DFT results

| Crystal | Space group | System | Theory | Computed bandgap [eV] |
|---|---|---|---|---|
| Sc2SbAsO6 | No. 160 | +1.6% biaxial strain parallel to (10-10) | GLLB-SC | 6.38 |
| RbCd2BO3Cl2 | No. 155 | - | evGW@r2SCAN | 5.67 |
| TaNbV3 | Cm | at 9 GPa | HSE12s | 0.00 |
| Sb3O4I | No. 123 | - | LAK | 1.35 |